[LAK on r2SCAN geometries] amorphous InGaZnO4 of low density (5.24 g/cm³), In atom (bonded to 5 O; 3.98 Å from the defect) at an O vacancy holding one H (charge -1; as H on metal; the missing O was bonded to 2 Ga and 1 Zn; nearest metals Zn at 1.5 Å, Ga at 1.7 Å, Ga at 2.1 Å, In at 3.3 Å and In at 3.8 Å) (remark: such values missed their lab check, which had only other elements; a learned potential made the glass; metals trap two of the electrons, and in HSE06 such forms are almost never as stable as charge +1): quadrupole coupling C_Q of ¹¹⁵In = -248 MHz